Simulation summary

compound, symmetry, method, calculated energy band gap [eV]
Bi7In8P, Imm2, BLYP, 0.00
Ba3Bi2S8, P-3m1, sX-LDA, 0.82